When P63mc CdS(10-10) on Fd-3m ZnAl2S4(111), fit 2 is calculated with r2SCAN+rVV10, the work of separation (WoS) is 1.00 J/m^2, the closest atomic contact across the interface is 2.17 angstrom and the interfacial dipole energy is 0.986 eV.
We ran r2SCAN+rVV10 on silver(111) deposited on copper(111), lattice match 2 and found that its work of separation (WoS) is 2.62 J/m^2, its closest atomic contact across the interface is 2.50 angstrom and its ΔΦ (film relative to the substrate) is -0.358 eV.
We ran r2SCAN+rVV10 on platinum(110) deposited on indium antimonide (110) (remark: this method failed a lab check: work of separation) and found that its work of separation (WoS) is 2.77 J/m^2.
We ran r2SCAN+rVV10 on cubic cadmium sulfide (100) deposited on zinc indium selenide (100) and found that its work of separation (WoS) is 1.61 J/m^2, its closest atomic contact across the interface is 2.40 angstrom and its interfacial dipole energy is 0.540 eV.